- NaAgHgGeSSe3 (space group P1): TM (remark: doubtful: it includes the strain energy of another functional's geometry) ΔH_mix relative to Ag2HgGeSSe3 (Cm) and Na2HgGeSSe3 (Cm) 18.52 meV per atom